compound & space group & case & lab value & theory & remark & work function φ [eV] \\
\hline
RhPt(110) surface & P4/mmm & 5.8 Å thick film & - & PBE & - & 5.41 \\
Ni₃Cd₂Sn₂(110) surface & C2/m & 7.7 Å thick film & - & PBE & - & 4.21 \\
W2Ta & P-3m1 & (10-10) surface, 11.8 Å film & - & r²SCAN & - & 4.23 \\
CuSn₄(110) surface & Ccce & 5.6 Å thick film & - & LDA & - & 4.52 \\
GeSi₂C₂Sn(112̄0) surface & P3m1 & 7.0 Å thick film & - & r²SCAN & - & 4.90 \\
nickel thiophosphate (NiPS₃) & - & nanosheet & - & PBEsol & doubtful & 4.94 \\
Ti & - & (0001) film, about 12 Å thick, with Nb for the outermost Ti & - & PBE & - & 3.37 \\
Re₂C(101̄0) surface & P6₃/mmc & 9.9 Å thick film & - & PBE & - & 5.02 \\
dizirconium silicide (Zr₂Si) & I4/mcm & (100) surface plane, 13.1 Å thick film & - & PBE & - & 2.83 \\
caesium (Cs) & P6₃/mmc & (0001) surface plane, 8.8 Å thick film & Cs (Im-3m): work function 1.9 eV (photoelectric) & r2SCAN+D3(BJ) & - & 2.04 \\
CrB-type nickel monoboride(001) surface & - & 6.0 Å thick film & - & PBEsol & - & 5.22 \\
lanthanum diantimonide (LaSb₂) & Cmce & (110) surface plane, 9.0 Å thick film & - & PBEsol & doubtful & 3.33 \\